Simulation summary

Q: What does r²SCAN give for FePdPt2Ni4 (space group P-4m2) (at 12 GPa)?
A: The magnetic moment is 0.90 μB per atom.

Task: estimate the r²SCAN result for the Hf-Fe-Ir compound Hf2FeIr3 (space group Cmmm, orthorhombic) (+0.75% uniaxial strain along [001]).
Answer: magnetic moment 0.42 μB per atom

Task: estimate the GGA-PBEsol result for the Ni-Au-Sn compound Ni9AuSn2 (space group P4/mmm, tetragonal).
Answer: magnetic moment 0.16 μB per atom

Q: What does PBE0 give for cubic perovskite cesium manganese chloride?
A: The magnetic moment is 0.00 μB per atom.

Task: estimate the WC result for the Mn-Ag compound MnAg3 (space group Pm-3m, cubic) (on the lattice of MnPt3).
Answer: magnetic moment 1.03 μB per atom

Task: estimate the HSE06 result for the cadmium manganese oxide Cd2MnO3 (space group P-3m1, trigonal).
Answer: magnetic moment 0.83 μB per atom

Task: estimate the r²SCAN result for the Fe-Au compound Fe3Au8 (space group C2/m, monoclinic) (spins alternating (010) planes).
Answer: magnetic moment 0.00 μB per atom

Q: What does r²SCAN give for InMnGaCl6 (space group P312) (spins alternating (0001) planes)?
A: The magnetic moment is 0.00 μB per atom.